LiBaAl3N4 in #84 by r2SCAN+rVV10 => enthalpy of formation -1.3 eV atom⁻¹